| compound | case | functional | remark | result |
|---|---|---|---|---|
| NH2NH adsorbed on Ru(0001) | - | optB88-vdW//rev-vdW-DF2 | the same calculation in rev-vdW-DF2 missed its lab check | formation energy (against NH3(g) and H2(g)) 0.08 eV |
| interstitial N2 in low-density a-InGaZnO4 (5.24 g/cm³) | void-adjacent site, q = 0 geometry: N2 molecule, no metal bond on one N, d(N–Zn) = 2.41 Å for the other, E_F = E_CBM, referenced to gas-phase N2 | HISS | a learned potential made the glass; not checked against measurements; without dispersion; one site in one model | formation energy (charge 0) 0.00 eV |